IrCu2 (space group P-3m1), neutral point defect N_i, under -1.5% of biaxial strain in the (0001) plane ({111} on the underlying cubic axes), 27-atom cell, Cu-rich | SevenNet-0 (machine-learned potential) | formation energy 1.68 eV
ordered ZrS1.5Se0.5 (space group P3m1), neutral point defect V_S (site 2 of 3), 24-atom cell, from the pure elements | SevenNet-0+D3(BJ) (machine-learned potential) | formation energy 2.96 eV